Simulation summary

crystal; system; functional; remark; result
Hf0.5Zr0.5O2:Ge (polar orthorhombic, Pca2_1) with Ge on 6.25% of cation sites and 3.12% of O sites vacant, the vacancies uncompensated; relaxed lattice parameters and positions (zero stress), one Hf15Zr15Ge2O62 SQS, no configurational averaging; DFT-LDA; not checked against measurements; "one third of the trace of the static dielectric tensor at fixed strain 26.7; mean optical dielectric constant 5.44; ε_a at fixed strain (static, long axis) 28.4; ε_b at fixed strain (static) 25.2; κ along the polar axis c (static, fixed strain) 26.6"
polar orthorhombic (Pca21) ZrO2 with Al on 3.12% of the cation sites and Ta on 3.12% of the cation sites; relaxed lattice parameters and positions (zero stress), one Zr30AlTaO64 SQS, no configurational averaging; r²SCAN; -; "one third of the trace of the static dielectric tensor at fixed strain 26.6; ε_a at fixed strain (static, long axis) 21.7; ε_b at fixed strain (static) 28.9; κ along the polar axis c (static, fixed strain) 29.1"
tetragonal (P42/nmc) HfO2 doped with 12.5 at.% Sn (cation basis); relaxed lattice parameters and positions (zero stress), one Hf28Sn4O64 SQS, no configurational averaging; GGA-PBEsol; "the same calculation in r2SCAN+rVV10 missed its lab check; the tetragonal cell is distorted, and is tetragonal only on average"; "one third of the trace of the static dielectric tensor at fixed strain 41.0; smallest principal value of ε_r^S (static) 18.4; ε_2^S (static, ε_1^S ≤ ε_2^S ≤ ε_3^S, principal values) 44.6; largest principal static dielectric constant at fixed strain 59.9"
t-phase (P42/nmc) HfO2 with Sn dopants on 3.12% of cation sites and non-charge-compensating vacancies on 3.12% of O sites; relaxed lattice parameters and positions (zero stress), one Hf31SnO62 SQS, no configurational averaging; r²SCAN; "the same calculation in r2SCAN+rVV10 missed its lab check; the tetragonal cell is distorted, and is tetragonal only on average; the cell is held, and may deform if free; linear only in small fields; functionals disagree widely"; "one third of the trace of the static dielectric tensor at fixed strain 29.5; smallest principal value of ε_r^S (static) 18.8; ε_2^S (static, ε_1^S ≤ ε_2^S ≤ ε_3^S, principal values) 33.0; largest principal static dielectric constant at fixed strain 36.7"
tetragonal (P42/nmc) Hf0.5Zr0.5O2 with Ga on 12.5% of the cation sites and Nb on 12.5% of the cation sites; stress-free, one quasi-random Hf12Zr12Ga4Nb4O64 cell; r²SCAN; "the same calculation in r2SCAN+rVV10 missed its lab check; the tetragonal cell is distorted, and is tetragonal only on average"; "one third of the trace of the static dielectric tensor at fixed strain 41.7; smallest principal value of ε_r^S (static) 18.5; ε_2^S (static, ε_1^S ≤ ε_2^S ≤ ε_3^S, principal values) 47.6; largest principal static dielectric constant at fixed strain 59.1"
Sr2TiO4 member of the Ruddlesden-Popper homologous series; (001) film clamped to the lattice of SrMoO3, space group Fmm2, the ideal Ruddlesden-Popper cell's axes a ≤ b, single domain at 0 K and fixed strain; DFT-LDA; "the same calculation in r2SCAN+rVV10 missed its lab check; functionals disagree on how polar it is; the cell is polar, so this may be a frozen ferroelectric's response; its symmetry isn't settled"; "isotropic average of the static dielectric tensor 1540; static dielectric constant perpendicular to the film 16.7; static k-value in the a direction 2300; static permittivity in the b direction 2300; static dielectric constant along c 16.7"
charge-compensated Er-doped tetragonal Hf0.5Zr0.5O2 (P42/nmc) with Er on 6.25% of cation sites and vacancies on 1.56% of O sites; in-plane lattice fixed to the polar phase's (001) plane at -2% biaxial strain, most stable orientation of this phase, one Hf15Zr15Er2O63 special quasirandom structure; r2SCAN+rVV10; this method missed its lab check; "one third of the trace of the static dielectric tensor at fixed strain 36.0; static relative permittivity perpendicular to the film plane, strain held fixed, 4-fold axis lying in the plane 45.0; smallest principal value of ε_r^S (static) 20.5; ε_2^S (static, ε_1^S ≤ ε_2^S ≤ ε_3^S, principal values) 41.5; largest principal static dielectric constant at fixed strain 46.2"
rutile TiO2 with 2 Ga for Ti and 1 O vacancy in 8 formula units; lowest arrangement found, stress-free, space group Cm, the ideal rutile cell's axes a ≤ b, single domain at 0 K and fixed strain; DFT-LDA; "the same calculation in r2SCAN+rVV10 missed its lab check; functionals disagree on whether it's polar; the cell is polar, so this may be a frozen ferroelectric's response; undoped rutile TiO2 comes out much too soft"; "isotropic average of the static dielectric tensor 102; static k-value in the a direction 127; static permittivity in the b direction 127; static dielectric constant along c 52.8"